Relaxed structures from a DFT study of the reaction Ti(C6H6)2* → Ti(cyclo[CCHCHCHCHCH])(C6H6)* + H* on Si-terminated C54-TiSi2(111) precovered with 8.8 Cl per nm²

They can include metastable forms and reference structures, such as a clean host or a free molecule. Learned potentials proposed many of the starting structures, and made any amorphous part.

A slab (Cl16Si64Ti32), relaxed in rev-vdW-DF2 with the first 40 atoms held:
112
Lattice="13.9682 0 0 -5.9337 13.0041 0 0 0 27.5" pbc="T T F"
Si 10.981 0.555 6
Si 1.509 2.181 6
Si 6.006 3.806 6
Si 10.502 5.432 6
Si 1.03 7.057 6
Si 5.526 8.683 6
Si -3.946 10.308 6
Si 0.551 11.934 6
Si 8.08 1.548 6.934
Si -1.392 3.174 6.934
Si 3.104 4.799 6.934
Si 7.601 6.425 6.934
Si -1.871 8.05 6.934
Si 2.625 9.676 6.934
Si 7.122 11.301 6.934
Si -2.35 12.927 6.934
Ti 13.449 0.798 7.256
Ti 3.977 2.423 7.256
Ti 8.473 4.049 7.256
Ti -0.999 5.674 7.256
Ti 3.498 7.3 7.256
Ti 7.994 8.925 7.256
Ti -1.478 10.551 7.256
Ti 3.019 12.176 7.256
Ti 6.051 0.165 8.19
Ti 10.548 1.791 8.19
Ti 1.076 3.416 8.19
Ti 5.572 5.042 8.19
Ti 10.068 6.667 8.19
Ti 0.597 8.293 8.19
Ti 5.093 9.918 8.19
Ti -4.379 11.544 8.19
Si 1.948 1.04 8.512
Si 6.445 2.666 8.512
Si 10.941 4.291 8.512
Si 1.469 5.917 8.512
Si 5.965 7.542 8.512
Si -3.506 9.168 8.512
Si 0.99 10.793 8.512
Si 5.486 12.419 8.512
Si 8.511 0.471 9.402
Si 13.019 2.046 9.408
Si 3.521 3.708 9.447
Si 8.015 5.277 9.438
Si 3.015 8.63 9.428
Si 7.57 10.186 9.418
Si -1.472 6.955 9.475
Si -1.943 11.874 9.465
Si 4.355 1.344 9.685
Si 8.866 2.889 9.739
Si -0.634 4.548 9.685
Si 3.827 6.214 9.695
Si 8.319 7.795 9.675
Si -1.146 9.472 9.717
Si 3.393 11.109 9.684
Si 7.851 12.691 9.702
Si 0.578 12.002 10.548
Si 1.415 2.265 10.582
Si 1.023 7.152 10.581
Si 5.497 8.713 10.586
Si -3.974 10.39 10.595
Si 5.921 3.817 10.718
Si 10.416 5.47 10.661
Si 11.017 0.626 10.829
Ti 11.372 3.164 10.915
Ti 6.286 6.336 10.967
Ti 5.86 11.201 10.953
Ti 1.833 4.756 11.076
Ti 6.912 1.46 11.17
Ti -3.161 7.985 11.237
Ti 1.416 9.629 11.232
Ti -3.594 12.893 11.246
Ti 3.821 2.44 11.933
Ti 8.253 4.099 11.893
Ti -1.163 5.742 11.885
Ti 7.849 8.927 11.915
Si 4.885 0.127 12.002
Ti 13.383 0.835 11.989
Ti 3.397 7.371 11.959
Si 3.89 9.912 11.986
Ti -1.579 10.6 12.016
Ti 3.013 12.265 12.037
Si 4.198 4.964 12.079
Si 8.676 6.566 12.058
Si -0.656 8.236 12.112
Si 9.333 1.844 12.235
Si -0.243 3.371 12.218
Si 8.174 11.389 12.177
Si 1.583 2.034 13.137
Si 0.64 11.809 13.12
Si 0.961 6.051 13.206
Si 5.676 9.132 13.205
Si 11.512 1.912 13.326
Si 10.334 3.889 13.257
Si -4.082 9.634 13.339
Si 6.756 2.248 13.636
Cl -2.677 6.566 13.563
Cl 1.867 8.373 13.572
Cl -3.182 11.757 13.563
Cl 7.015 4.41 14.021
Cl 4.378 6.161 13.97
Cl 8.022 7.35 14.045
Cl -1.039 9.222 14.108
Cl 7.541 12.384 14.082
Cl 3.626 12.041 14.219
Cl 4.645 2.336 14.339
Cl 1.505 1.902 15.245
Cl 1.208 5.582 15.214
Cl 0.422 11.792 15.213
Cl 5.529 9.298 15.287
Cl 7.758 1.719 15.381
Cl -4.031 9.432 15.424
